DFT results

1. Mg₄Zn₄S₇Se (No. 6), neutral point defect V_Zn (site 3 of 4), calculated in a cell of 32 atoms: PBEsol (remark: doubtful: the moment doesn't fit the electron count, so bands are partly filled on this k-mesh) net spin moment of the cell 1.779 μB, largest spin moment on one atom 0.272 μB
2. CuAlGe (No. 216), neutral point defect Cu_Al, calculated in a cell of 24 atoms: rSCAN density of states within about 0.4 eV of the Fermi level 0.269 states/eV per atom